## amorphous In-Ga-Zn-O (In:Ga:Zn = 4:2:3), In atom (neighbours O at 2.07, 2.12, 2.18 and 2.19 Å; H at 1.78 Å; nearest metal Zn at 3.20 Å; 1.78 Å from the defect) at interstitial H (charge -1; as H on metal; nearest metals In at 1.8 Å, Zn at 1.8 Å, Ga at 2.8 Å, In at 2.9 Å and Zn at 3.0 Å)
r2SCAN results
remark: not checked against measurements; a learned potential made the glass; usually not the lowest form at this charge; without the cell's charged background, about 0.2 eV higher per unit of positive charge; with the core hole its sign may differ
initial-state In 1s core-level shift (CLS) from the mean In binding energy in the defect-free film: 0.08 eV
defect-induced initial-state shift in the In 1s binding energy of the same atom: -0.20 eV

## hydroxylated α-Al2O3(0001) slab carrying 15.3 bridging OH groups per square nanometer of surface, surface O atom (bonded to H and 2 Al, and to Zr of the adsorbate; donating an H bond to O; 0.1 Å above the adsorbate-free surface's top heavy atom; one of 2 alike) beside the adsorbed product of the step O-H* + Zr(NMe2)4 → O-Zr(NMe2)3* + HNMe2, at a coverage of 0.73/nm²
r2SCAN ΔSCF on r2SCAN+rVV10 geometries results
remark: its lab check passed, but had no case like this; the product may have lower forms
binding energy E_b of the oxygen 1s level with respect to the vacuum level of the surface without adsorbates (calibrated to one measured line): 535.78 eV
O 1s core-level shift with respect to the substrate line: 1.54 eV
initial-state component of the O 1s binding energy shift with respect to the substrate line: 1.10 eV
relaxation contribution to the O 1s chemical shift with respect to the substrate peak: 0.44 eV

## amorphous In-Ga-Zn-O (In:Ga:Zn = 1:2:1), O atom (bonded to 2 Ga and 1 Zn; 2.75 Å from the defect) at an O vacancy (charge 0; the missing O was bonded to 1 In, 2 Ga and 1 Zn; nearest metals Ga at 1.6 Å, In at 1.7 Å, Ga at 2.5 Å, Zn at 2.6 Å and In at 3.8 Å)
r2SCAN results
remark: not checked against measurements; a learned potential made the glass; with the core hole its sign may differ
initial-state O 1s core-level shift (CLS) from the mean O binding energy in the defect-free film: -0.05 eV
defect-induced initial-state shift in the O 1s binding energy of the same atom: 0.12 eV

## H2S on clean Mo(110), coverage 0.89 per nm², reacted: split into S (on Mo) and 2 × H (on Mo), 2 S-H bonds opened
vdW-DF2 results
remark: the same calculation in r2SCAN+rVV10 missed its lab check; other products may be lower
reactive adsorption energy relative to the gas-phase molecule (negative = exothermic): -3.70 eV

## α-cristobalite SiO2(101) with 4.9 single silanols per nm², band of the O-H stretch of weakly hydrogen-bonded OH bonded to Si (one mode per cell) at the reacting site after the step O-H* + SiMe2(NMe2)2 → O-SiMe2(NMe2)* + HNMe2, 1.6 nm² cell
PBEsol results
remark: such values missed their lab check in r2SCAN+rVV10; the product may have lower forms
harmonic vibrational frequency: 3534 1/cm

## As_N at the 180° (10-10) domain wall in wurtzite GaN, inversion domain boundary of zigzag IDB* type, charge state 0, wall area per defect 99 Å²
LDA on r2SCAN+rVV10 geometries results
remark: not checked against measurements
defect–wall interaction energy, with attraction counted as positive: 0.023 eV
unsigned energy difference of the defect between the two domains: 0.000 eV

## gas-phase reaction vtms → SiH(CH3)3 + C2H2, vtms: vinyltrimethylsilane, SiC5H12
ωB97M-V//PBE0-D3(BJ) results
remark: this method missed its lab check on main-group barriers
Eyring activation enthalpy at 298 K (single step): 371.4 kJ/mol

## Ru(0001) (clean surface), reaction Ru(PhEt)(Et-chd) → Ru(PhEt)* + Et-chd* (Ru(PhEt)(Et-chd) = (1-ethyl-1,4-cyclohexadiene)(ethylbenzene)ruthenium) at a full inhibitor layer of aniline (bound by aniline → C6H6N* + ½ H2; 1.9 per nm²), less one molecule per cell,, 1.57 nm² surface unit cell
rev-vdW-DF2//r2SCAN+rVV10 results
remark: not checked against measurements
reaction energy from the separated reactants to the adsorbed products: -2.40 eV

## free pair of neutral sodium and iron atoms, lowest-energy electronic solution found, vs. two non-interacting atoms
scalar-relativistic r2SCAN results
remark: not checked against measurements
pair interaction energy at an interatomic distance of 1 Å: 51.65 eV
pair interaction energy at an interatomic distance of 1.1 Å: 32.62 eV
pair interaction energy at an interatomic distance of 1.2 Å: 20.80 eV
pair interaction energy at an interatomic distance of 1.3 Å: 13.69 eV
pair interaction energy at an interatomic distance of 1.4 Å: 8.981 eV
pair interaction energy at an interatomic distance of 1.5 Å: 5.841 eV

## non-crystalline HfO2 with 6.7 F atoms per square nanometre, reaction Hf(hfac)2* + 2 F* → Hf vacancy + HfF2(hfac)2(g) at a top Hf atom (originally bonded to 5 F and 1 O), surface unit cell of 1.19 nm²
HSE06-D3(BJ)//r2SCAN+rVV10 results
remark: not checked against measurements; crowded by its periodic images; one patch of a glass that a learned potential made; the surface is metastable, as it has a lower form
desorption energy of the etching product: 4.15 eV

## Cu(100) with 3.9 I/nm² on the terrace, etch step *CuI + *I → CuI2(g) (the Cu is an adatom, and takes I from the terrace), surface unit cell of 1.01 nm²
r2SCAN+rVV10 results
ΔZPE of the barrier: 0.00 eV

## wurtzite GaN co-doped with Zn (16.7% of cation sites) and Zr (16.7% of cation sites), single-domain (0001) epitaxial film, +2% biaxial strain, alloy modeled by one Ga32Zn8Zr8N48 SQS
r2SCAN results
remark: the same calculation in r2SCAN+rVV10 missed its lab check
effective piezoelectric coefficient d33,f of a clamped film along the film normal: 9.24 pm/V

## beta-trisilicon tetranitride, Y-for-Si substitution, charge +1, spin 1, about Cs symmetry, nucleus: Y with 7 N at 2.20 to 2.91 Å, part of the defect, 4.05 Å from the atom with the most spin
PBEsol on HSE06 geometries results
remark: the isotropic part lacks core polarization
isotropic part of the ⁸⁹Y hyperfine tensor: 0.42 MHz
A_dip(⁸⁹Y) (A∥ = A_iso + 2A_dip): -0.09 MHz

## cyclo[CH(SiH2)CHCHCHCH]* to cyclo[CH(SiH)CHCHCHCH]* + H* over Ru/Si-terminated CsCl-type RuSi(110)
rev-vdW-DF2 results
silicon-hydrogen distance in the activated complex (bond being broken): 3.62 Å
imaginary frequency of the transition state (magnitude, rigid slab): 457 1/cm
total net Bader charge of the adsorbed species in the TS geometry: -0.23 e
ZPE difference between transition state and initial state: -0.10 eV

## gaseous ScCl2(NHMe)⁺, doublet, cation of: dichloro(methylamido)scandium
ωB97X-D3(BJ) results
r(Sc-Cl) (center to ligand): 2.217 Å
Sc–N distance: 2.202 Å
bond angle ∠(Cl–Sc–Cl): 124 deg
Cl-Sc-N bond angle (min.): 106 deg
largest chlorine–scandium–nitrogen bond angle: 107 deg

## 4H-SiC (space group P63mc), Zn on Si's site, 4H polytype, charge -1, spin 1/2, on the hexagonal site of Si, about Cs symmetry, nucleus: Zn with 4 C at 2.00 to 2.17 Å, part of the defect, 2.17 Å from the atom with the most spin
r2SCAN on HSE06 geometries results
remark: the isotropic part lacks core polarization
isotropic hyperfine coupling constant of ⁶⁷Zn: -33.1 MHz
⁶⁷Zn anisotropic hyperfine constant b (A∥ = a + 2b): 10.8 MHz